Calculations on a Zn atom (neighbours O at 1.99, 1.99 and 2.02 Å; H at 1.66 Å; nearest metal Zn at 2.66 Å; 1.66 Å from the defect) at an O vacancy holding one H (charge -1; as H on metal; the missing O was bonded to 2 Ga and 1 Zn; nearest metals Ga at 1.5 Å, Ga at 1.7 Å, Zn at 2.1 Å, Zn at 3.2 Å and Zn at 3.4 Å) in a-In–Ga–Zn–O with cation ratio In:Ga:Zn = 1:1:2 with r²SCAN (remark: such values missed their lab check; a learned potential made the glass; metals trap two of the electrons, and in HSE06 such forms are almost never as stable as charge +1) yield a quadrupole coupling C_Q of ⁶⁷Zn of 19.8 MHz and a field-gradient asymmetry η of 0.81.